First-principles data

Calculations on neutral v(Si) in Ba₃Al₂Si₂ in #71 (cell size N_atoms = 35) with DFT (PBEsol) yield a mean outward shift of the defect site's first shell of neighbours of 0.038 Å and a largest shift of a host atom of 0.090 Å.
With DFT (PBEsol), we obtain for neutral v(Te) (site 4 of 6) in MgZn₅Te₆ in #1 (cell size N_atoms = 24) a mean outward shift of the defect site's first shell of neighbours of -0.079 Å and a largest shift of a host atom of 0.919 Å.
Calculations on neutral v(Nb) in MoNbN₂ in #187 (cell size N_atoms = 36) with DFT (PBE) yield a mean outward shift of the defect site's first shell of neighbours of 0.101 Å and a largest shift of a host atom of 0.108 Å.
Calculations on neutral v(Al) (site 1 of 4) in CoAl₇ in #187 (cell size N_atoms = 32) with DFT (PBEsol) yield a mean outward shift of the defect site's first shell of neighbours of -0.132 Å and a largest shift of a host atom of 0.175 Å.
With DFT (r2SCAN), we obtain for neutral v(Zr) in polar orthorhombic zirconia (cell size N_atoms = 24) a mean outward shift of the defect site's first shell of neighbours of 0.219 Å and a largest shift of a host atom of 0.835 Å.
With DFT (PBEsol), we obtain for neutral v(Li) (site 2 of 2) in LiCdGa₂ in #10 (cell size N_atoms = 24) a mean outward shift of the defect site's first shell of neighbours of -0.064 Å and a largest shift of a host atom of 0.316 Å.
Calculations on neutral S(Se) in CdHgSSe in #160 (cell size N_atoms = 28) with DFT (PBE) yield a mean outward shift of the defect site's first shell of neighbours of -0.087 Å and a largest shift of a host atom of 0.100 Å.
Calculations on neutral Sc(Co) (6-fold site) in Sc₄Co₇Ge₆ in #229 (cell size N_atoms = 34) with DFT (LDA) yield a mean outward shift of the defect site's first shell of neighbours of 0.126 Å and a largest shift of a host atom of 0.126 Å.
With DFT (PBEsol), we obtain for neutral v(Au) in AuCu₃ in #187 (cell size N_atoms = 36) a mean outward shift of the defect site's first shell of neighbours of -0.053 Å and a largest shift of a host atom of 0.074 Å.
Calculations on neutral v(Nb) (site 1 of 2) in Nb₂Mo₄IrPt in #6 (cell size N_atoms = 32) with DFT (r2SCAN) yield a mean outward shift of the defect site's first shell of neighbours of -0.057 Å and a largest shift of a host atom of 0.189 Å.
Calculations on neutral v(Ga) (next to 4 N) in Ga₂NP in #156 (cell size N_atoms = 32) with DFT (r2SCAN) yield a mean outward shift of the defect site's first shell of neighbours of 0.228 Å and a largest shift of a host atom of 0.256 Å.
Calculations on a neutral Te vacancy (site 3 of 4) in MoWTe4 in P-1 (24-atom cell) with rVV10 yield a mean outward shift of the defect site's first shell of neighbours of -0.163 Å and a largest shift of a host atom of 0.206 Å.
With DFT (PBE), we obtain for neutral v(As) in LiGaAsI in #160 (cell size N_atoms = 28) a mean outward shift of the defect site's first shell of neighbours of 0.017 Å and a largest shift of a host atom of 0.690 Å.
With DFT (PBE), we obtain for a neutral Mg vacancy in MgAl2 in Cmcm (36-atom cell) a mean outward shift of the defect site's first shell of neighbours of -0.064 Å and a largest shift of a host atom of 0.199 Å.
Calculations on a neutral Al-on-In antisite in InAlPSb in Pmm2 (32-atom cell) with DFT (PBEsol) yield a mean outward shift of the defect site's first shell of neighbours of -0.132 Å and a largest shift of a host atom of 0.133 Å.
Calculations on a neutral Ga-on-In antisite in InGaS2 in P-3m1 (under +0.75% of biaxial strain in the (0001) plane, 32-atom cell) with PBE+D3(BJ) yield a mean outward shift of the defect site's first shell of neighbours of -0.135 Å and a largest shift of a host atom of 0.150 Å.